Calculated properties

Calculations on the band of the rock of CH3 bonded to Si (mixed with the wag of SiH2 bonded to C and Ge; Si-C stretch of CH3 bonded to Si; the lower in wavenumber of 2 such; one mode per cell) at the reacting site after the step SiH3CH3(g) → SiH2CH3* + H* (at the two atoms of one dimer (bare Ge and bare Ge)) on otherwise hydrogen-saturated 2×1 silicon (001) surface (computational cell 2.4 nm² in area) with PBEsol (remark: not checked against measurements; the product may have lower forms; rough, from few k-points) yield an infrared intensity per cell, sum of the two in-plane polarizations of 22 km/mol.
Calculations on the band of the antisymmetric Si-O stretch of O bonded to Hf and two Si (the lower in wavenumber of 2 such; one mode per cell) at the reacting site after the step HfCl4 → HfCl3* + Cl* on bare α-quartz SiO2(0001), closed by siloxane bridges (1.4 nm² cell) with rev-vdW-DF2 (remark: not checked against measurements; the product may have lower forms) yield a per-cell infrared absorption intensity for light polarized normal to the surface of 3.9 km/mol.
Calculations on the band of the umbrella of CH3 bonded to C (2 modes per cell) at the reacting site after the step N-H* + Hf(MeCp)2Me(OMe) → N-Hf(MeCp)2(OMe)* + CH4 on β-Si3N4(0001) with surface densities of 6.0 nm⁻² for NH2 and 6.0 nm⁻² for NH (computational cell 1.5 nm² in area) with rev-vdW-DF2 (remark: not checked against measurements; the product may have lower forms) yield a per-cell infrared absorption intensity for light polarized normal to the surface of 1.4 km/mol.